h-BN [P6_3/mmc], C(B)-Si(B) complex, at the measured lattice, charge +1, spin 1/2, about C1 symmetry, nucleus: B with 3 N at 1.41 to 1.51 Å, 2.62 Å from the atom with the most spin; DFT-HSE06 (remark: in a test radical the isotropic part was over 25% off the all-electron value); boron-11 hyperfine tensor eigenvalue closest to zero -1.13 MHz; intermediate-magnitude principal value of A(¹¹B) -2.33 MHz; largest-magnitude principal value of the ¹¹B hyperfine tensor -3.57 MHz; core spin-polarisation contribution to the ¹¹B Fermi contact term -0.21 MHz